Simulation summary

[DFT-r2SCAN] W2Mo2C3 (space group Pmn21), no spin: density = 12.50 g/cm³, cohesive energy = 7.21 eV/atom, states at Fermi level = 0.358 per eV per atom
[DFT-r2SCAN] CsSm63 (space group Fm-3m, #225): density = 7.27 g/cm³, states at Fermi level = 1.27 per eV per atom
[DFT-r2SCAN] Hf2RuTl2 (space group I4/mmm): density = 13.38 g/cm³, cohesive energy = 4.78 eV/atom, states at Fermi level = 0.597 per eV per atom
[DFT-r2SCAN] KTl3Cr2V2Cl10F2 (space group P1, #1): density = 4.22 g/cm³, energy above competing phases = 21 meV/atom, cohesive energy = 3.63 eV/atom